{"formula": "monoclinic gallium oxide", "case": "calcium substituting for gallium neighboring silicon substituting for gallium (CaGa–SiGa), charge +1, spin 1/2, on the Ga site with 4 O at a mean 1.84 Å and the Ga site with 6 O at a mean 2.00 Å, about C1 symmetry, nucleus: O with 2 Ga at 1.91 to 2.06 Å and 1 Ca at 2.32 Å, with the most spin", "xc": "r2SCAN on HSE06 geometries", "e²qQ/h for ¹⁷O [MHz]": -11.6, "Voronoi atomic spin population ρ [electrons]": 0.724}
{"formula": "AlN(10-10) with one NH2 adsorbed at each top-layer Al site and one H at each top-layer N site", "case": "C atom (in C6H18N3Sn; bonded to 3 H and N; one of 6 alike) of the adsorbed product of the step N-H* + Sn(NMe2)4 → N-Sn(NMe2)3* + HNMe2, at a coverage of 1.08/nm²", "xc": "r2SCAN+rVV10", "remark": "the product may have lower forms", "minimum C–H bond length [Å]": 1.09, "d_max(C–H) [Å]": 1.10, "bond distance R(C–N) [Å]": 1.46, "z coordinate relative to the highest non-hydrogen atom of the slab without adsorbate [Å]": 2.7}
{"formula": "the reaction Hf(MeCp)2(NH3)* → Hf(MeCp)2* + NH3* on Hf/N-terminated HfN(100)", "xc": "optB88-vdW//rev-vdW-DF2", "remark": "the same calculation in rev-vdW-DF2 missed its lab check; no saddle, as the path falls straight to the products", "barrier along the proposed path, relative to the adsorbed reactant [eV]": 0.09}
{"formula": "hydroxylated α-Al2O3(0001) surface with 15.3 bridging OH groups per nm²", "case": "surface O atom (bonded to H and 2 Al, and to Zr of the adsorbate; donating 2 H bonds to O; level with the adsorbate-free surface's top heavy atom; one of 3 alike) beside intact adsorbed Zr(OMe)4, at a coverage of 0.73/nm²", "xc": "r2SCAN on r2SCAN+rVV10 geometries", "ground-state QTAIM charge of O [e]": -1.51, "QTAIM charge of O in the presence of the core hole, including the hole's charge [e]": -0.94, "initial-state ΔBE(O 1s) range across like atoms (max − min) [eV]": 0.26}